Simulation summary

vdW-DF-C09 run on tetragonal diplatinum silicide, +2.25% [100] uniaxial strain finished: DOS near EF (about ±0.2 eV) = 0.257 states/eV per atom, mean Fermi speed = 10.35 10⁵ m/s, E_strain = 3.487 meV/atom, uniaxial stress σ (positive in tension) = 2.955 GPa
WC run on L12 PdCu3 (Pm-3m) finished: DOS near EF (about ±0.2 eV) = 0.381 states/eV per atom
PBEsol+SOC run on C15 ScAl2 finished: DOS near EF (about ±0.2 eV) = 0.607 states/eV per atom
WC run on tetragonal C1 N2 Ti3 (I4/mmm) finished: DOS near EF (about ±0.2 eV) = 0.346 states/eV per atom
PBEsol run on trigonal Al2 C2 Ti1 W3 (P3m1) finished: DOS near EF (about ±0.2 eV) = 0.406 states/eV per atom, isotropic shear modulus μ (Hill approximation) = 122.3 GPa, aggregate Young's modulus Y (VRH) = 304.8 GPa, single-crystal elastic constant C11 = 332.9 GPa, single-crystal elastic constant C12 = 82.08 GPa, single-crystal elastic constant C13 = 159.8 GPa
r2SCAN run on hexagonal Ag1 Ir1 (P-6m2), keeping the IrCu lattice finished: DOS near EF (about ±0.2 eV) = 1.131 states/eV per atom, mean Fermi speed = 3.342 10⁵ m/s, polarization-averaged intraband plasma energy = 6.825 eV, free-carrier plasma energy in the ab plane = 7.348 eV, c-axis Drude plasma frequency = 5.633 eV, ρ0λ averaged over transport directions = 5.998 10⁻¹⁶ Ω m²
r2SCAN run on tetragonal Cd1 Ti2 (I4/mmm), biaxial ε∥ = -0.8%, (001) plane finished: DOS near EF (about ±0.2 eV) = 0.527 states/eV per atom, mean Fermi speed = 3.142 10⁵ m/s, polarization-averaged intraband plasma energy = 3.465 eV, free-carrier plasma energy in the ab plane = 3.636 eV, c-axis Drude plasma frequency = 3.095 eV, ρ0λ averaged over transport directions = 17.79 10⁻¹⁶ Ω m²
BLYP run on orthorhombic N1 Ti1 Zr1 (Pmn2_1) finished: DOS near EF (about ±0.2 eV) = 0.555 states/eV per atom
PBEsol run on AlB2-type HfB2 (P6/mmm) finished: DOS near EF (about ±0.2 eV) = 0.093 states/eV per atom, polarization-averaged intraband plasma energy = 4.671 eV, free-carrier plasma energy in the ab plane = 4.752 eV, c-axis Drude plasma frequency = 4.503 eV, ρ0λ averaged over transport directions = 22.10 10⁻¹⁶ Ω m², (ρλ)_ab = 21.29 10⁻¹⁶ Ω m²
PBE run on rhombohedral Na1 Se2 Ti1 (R-3m) finished: DOS near EF (about ±0.2 eV) = 0.421 states/eV per atom, mean Fermi speed = 1.776 10⁵ m/s, spin polarisation near the Fermi level = 87.52 %, largest local magnetic moment (spin contribution) = 1.132 μ_B
PBEsol run on trigonal Ag2 Au1 Sn1 (P-3m1) finished: DOS near EF (about ±0.2 eV) = 0.300 states/eV per atom, mean Fermi speed = 11.22 10⁵ m/s, isotropic shear modulus μ (Hill approximation) = 22.51 GPa, aggregate Young's modulus Y (VRH) = 62.82 GPa, single-crystal elastic constant C11 = 120.2 GPa, single-crystal elastic constant C12 = 85.16 GPa
LDA run on cubic Ag2 Li1 Si1 (Fm-3m) finished: DOS near EF (about ±0.2 eV) = 0.230 states/eV per atom, mean Fermi speed = 11.37 10⁵ m/s